DFT results

- Zn2CdMgSi2O8 (Pm, No. 6): DFT-HSE06 (remark: doubtful: it includes the strain energy of another functional's geometry) energy relative to the composition-weighted average of CdZnSiO4 and MgZnSiO4 in their P2/m forms 8.727 meV per atom